individual Hf atom on the (0001) surface of Os; r2SCAN+rVV10; shortest interatomic distance to Os at the top of the lowest hopping barrier 2.47 Å; height above the topmost atom of the clean surface at the saddle point of the lowest-barrier hop 2.00 Å; net Bader charge at the saddle point of the lowest-energy hopping path 1.29 e; magnitude of the adatom's Hirshfeld spin moment at the transition state of the lowest-barrier hop 0.00 Bohr magnetons